Computed values

PBEsol gives NbCo3Al2 (P4/mmm) a R at 589 nm of 57.04 %, a real refractive index (589 nm) of 3.263, a real refractive index (193 nm) of 1.616 and an imaginary refractive index (193 nm) of 2.298.
r2SCAN gives orthorhombic AuZn5 intermetallic (Cmmm, No. 65) a R at 589 nm of 83.92 %, an imaginary refractive index (589 nm) of 5.409 and an imaginary refractive index (193 nm) of 1.799.
r2SCAN predicts that hexagonal VNbGe2 (vanadium niobium germanide) (P-6m2, No. 187) (under 5 GPa pressure) has a R at 589 nm of 47.10 %, a real refractive index (589 nm) of 3.242, an imaginary refractive index (589 nm) of 2.554, a real refractive index (193 nm) of 2.236 and an imaginary refractive index (193 nm) of 2.544.
PBEsol gives monoclinic Sb1 Se3 Te1 (P2_1/m, No. 11) (under 6 GPa pressure) a R at 589 nm of 62.95 %, a real refractive index (589 nm) of 4.422, an imaginary refractive index (589 nm) of 4.283, a real refractive index (193 nm) of 1.115 and an imaginary refractive index (193 nm) of 1.893.
r2SCAN predicts that BaCuZn2 (R-3m) has a R at 589 nm of 70.54 %, a real refractive index (589 nm) of 1.107, an imaginary refractive index (589 nm) of 3.255, a real refractive index (193 nm) of 0.785 and an imaginary refractive index (193 nm) of 1.467.
r²SCAN+D3(BJ) predicts that monoclinic ordered HgSe0.75S0.25 (Cc, No. 9) (remark: doubtful: the cells may differ in a second way, such as a distortion that only some of them made, so their differences needn't come from the stated change) has a R at 589 nm of 31.73 %.
PBEsol gives orthorhombic Co5PdAl6 intermetallic (Cmmm, No. 65) a R at 589 nm of 46.86 %, a real refractive index (589 nm) of 2.495, an imaginary refractive index (589 nm) of 2.562, a real refractive index (193 nm) of 2.159 and an imaginary refractive index (193 nm) of 2.361.
r2SCAN gives tetragonal V4GaGe (vanadium gallium germanide) (P4/mmm, No. 123) a R at 589 nm of 53.46 %, a real refractive index (589 nm) of 4.059, a real refractive index (193 nm) of 1.821 and an imaginary refractive index (193 nm) of 2.480.